{"formula": "NbGe", "sg": "Cmcm", "xc": "r2SCAN", "absorption of a small sphere in water (400 to 700 nm) [μm²/μm³]": 11, "absorption of a small sphere in water (700 to 1350 nm) [μm²/μm³]": 4.6}
{"formula": "SrCu2GaSi", "sg": "Imm2", "xc": "r2SCAN", "absorption of a small sphere in water (400 to 700 nm) [μm²/μm³]": 18, "absorption of a small sphere in water (700 to 1350 nm) [μm²/μm³]": 6.4}
{"formula": "MgTi3Rh4", "sg": "R-3m", "xc": "r2SCAN", "absorption of a small sphere in water (400 to 700 nm) [μm²/μm³]": 9.3, "absorption of a small sphere in water (700 to 1350 nm) [μm²/μm³]": 6.1}
{"formula": "Ti2NbGe6", "sg": "C222", "xc": "r2SCAN", "absorption of a small sphere in water (400 to 700 nm) [μm²/μm³]": 9.5, "absorption of a small sphere in water (700 to 1350 nm) [μm²/μm³]": 4.0}
{"formula": "TbCu4In", "sg": "F-43m", "xc": "r2SCAN", "absorption of a small sphere in water (400 to 700 nm) [μm²/μm³]": 12, "absorption of a small sphere in water (700 to 1350 nm) [μm²/μm³]": 1.6}
{"formula": "Sr3Ag2Ga9", "sg": "Immm", "xc": "r2SCAN", "absorption of a small sphere in water (400 to 700 nm) [μm²/μm³]": 12, "absorption of a small sphere in water (700 to 1350 nm) [μm²/μm³]": 4.4}
{"formula": "Mg2Ga7", "sg": "P-31m", "xc": "r2SCAN", "absorption of a small sphere in water (400 to 700 nm) [μm²/μm³]": 5.2, "absorption of a small sphere in water (700 to 1350 nm) [μm²/μm³]": 1.7}
{"formula": "B2 SmCd", "xc": "r2SCAN", "absorption of a small sphere in water (400 to 700 nm) [μm²/μm³]": 18, "absorption of a small sphere in water (700 to 1350 nm) [μm²/μm³]": 6.1}
{"formula": "Pd3CuBe2", "sg": "P4/mmm", "xc": "r2SCAN", "absorption of a small sphere in water (400 to 700 nm) [μm²/μm³]": 19, "absorption of a small sphere in water (700 to 1350 nm) [μm²/μm³]": 5.1}
{"formula": "A15 Nb3Ir", "xc": "r2SCAN", "absorption of a small sphere in water (400 to 700 nm) [μm²/μm³]": 9.2, "absorption of a small sphere in water (700 to 1350 nm) [μm²/μm³]": 2.9}
{"formula": "Pt2AuB2", "sg": "I4/mmm", "xc": "r2SCAN", "absorption of a small sphere in water (400 to 700 nm) [μm²/μm³]": 10, "absorption of a small sphere in water (700 to 1350 nm) [μm²/μm³]": 8.2}
{"formula": "Mg3Ir3Cu2B", "sg": "P-62m", "xc": "r2SCAN", "absorption of a small sphere in water (400 to 700 nm) [μm²/μm³]": 15, "absorption of a small sphere in water (700 to 1350 nm) [μm²/μm³]": 6.9}
{"formula": "Pd6GaAl", "sg": "P4/mmm", "xc": "r2SCAN", "absorption of a small sphere in water (400 to 700 nm) [μm²/μm³]": 13, "absorption of a small sphere in water (700 to 1350 nm) [μm²/μm³]": 5.0}
{"formula": "Th2Cd3Pb3", "sg": "Pmmm", "xc": "r2SCAN", "absorption of a small sphere in water (400 to 700 nm) [μm²/μm³]": 19, "absorption of a small sphere in water (700 to 1350 nm) [μm²/μm³]": 4.1}
{"formula": "Ca3Ag5", "sg": "P-62m", "xc": "r2SCAN", "absorption of a small sphere in water (400 to 700 nm) [μm²/μm³]": 37, "absorption of a small sphere in water (700 to 1350 nm) [μm²/μm³]": 5.2}
{"formula": "Co3Ir2", "sg": "R-3m", "xc": "r2SCAN", "absorption of a small sphere in water (400 to 700 nm) [μm²/μm³]": 11, "absorption of a small sphere in water (700 to 1350 nm) [μm²/μm³]": 2.8}
{"formula": "Pb2Bi2Te5", "sg": "P-3m1", "xc": "r²SCAN+rVV10", "absorption of a small sphere in water (400 to 700 nm) [μm²/μm³]": 9.0, "absorption of a small sphere in water (700 to 1350 nm) [μm²/μm³]": 3.1}
{"formula": "Y2HfAs3", "sg": "I4/mmm", "xc": "r2SCAN", "absorption of a small sphere in water (400 to 700 nm) [μm²/μm³]": 11, "absorption of a small sphere in water (700 to 1350 nm) [μm²/μm³]": 11}
{"formula": "Mg2TiFeRh4", "sg": "P4/mmm", "xc": "r2SCAN", "absorption of a small sphere in water (400 to 700 nm) [μm²/μm³]": 11, "absorption of a small sphere in water (700 to 1350 nm) [μm²/μm³]": 4.0}
{"formula": "ScRh3", "sg": "I4/mmm", "xc": "r2SCAN", "absorption of a small sphere in water (400 to 700 nm) [μm²/μm³]": 12, "absorption of a small sphere in water (700 to 1350 nm) [μm²/μm³]": 3.1}
{"formula": "Nb8In", "sg": "I4/mmm", "xc": "r2SCAN", "absorption of a small sphere in water (400 to 700 nm) [μm²/μm³]": 13, "absorption of a small sphere in water (700 to 1350 nm) [μm²/μm³]": 3.4}
{"formula": "CaAu2In5", "sg": "Immm", "xc": "r2SCAN", "absorption of a small sphere in water (400 to 700 nm) [μm²/μm³]": 11, "absorption of a small sphere in water (700 to 1350 nm) [μm²/μm³]": 3.0}
{"formula": "Ca5In2Sn", "sg": "I4/mcm", "xc": "r2SCAN", "absorption of a small sphere in water (400 to 700 nm) [μm²/μm³]": 30, "absorption of a small sphere in water (700 to 1350 nm) [μm²/μm³]": 7.0}
{"formula": "Sc4GeC2Bi", "sg": "P-6m2", "xc": "r2SCAN", "absorption of a small sphere in water (400 to 700 nm) [μm²/μm³]": 17, "absorption of a small sphere in water (700 to 1350 nm) [μm²/μm³]": 5.0}
{"formula": "PtPb", "sg": "P6_3/mmc", "xc": "r2SCAN", "absorption of a small sphere in water (400 to 700 nm) [μm²/μm³]": 17, "absorption of a small sphere in water (700 to 1350 nm) [μm²/μm³]": 3.8}
{"formula": "HfCuAl", "sg": "P-6m2", "xc": "r2SCAN", "absorption of a small sphere in water (400 to 700 nm) [μm²/μm³]": 17, "absorption of a small sphere in water (700 to 1350 nm) [μm²/μm³]": 5.7}
{"formula": "Pt2SnBi2", "sg": "P2_1/m", "xc": "r²SCAN+rVV10", "absorption of a small sphere in water (400 to 700 nm) [μm²/μm³]": 16, "absorption of a small sphere in water (700 to 1350 nm) [μm²/μm³]": 4.6}
{"formula": "La2Ni3AuSb4", "sg": "P-4m2", "xc": "r2SCAN", "absorption of a small sphere in water (400 to 700 nm) [μm²/μm³]": 16, "absorption of a small sphere in water (700 to 1350 nm) [μm²/μm³]": 6.1}
{"formula": "Hf2Cu3Ga", "sg": "Fmmm", "xc": "r2SCAN", "absorption of a small sphere in water (400 to 700 nm) [μm²/μm³]": 18, "absorption of a small sphere in water (700 to 1350 nm) [μm²/μm³]": 6.9}
{"formula": "Ni5Zn4In", "sg": "P4/mmm", "xc": "r2SCAN", "absorption of a small sphere in water (400 to 700 nm) [μm²/μm³]": 26, "absorption of a small sphere in water (700 to 1350 nm) [μm²/μm³]": 6.1}
{"formula": "Sc3PtAl3Sn2", "sg": "P-62m", "xc": "r2SCAN", "absorption of a small sphere in water (400 to 700 nm) [μm²/μm³]": 12, "absorption of a small sphere in water (700 to 1350 nm) [μm²/μm³]": 4.2}
{"formula": "Ti2NiAl", "sg": "P4/mmm", "xc": "r2SCAN", "absorption of a small sphere in water (400 to 700 nm) [μm²/μm³]": 13, "absorption of a small sphere in water (700 to 1350 nm) [μm²/μm³]": 5.1}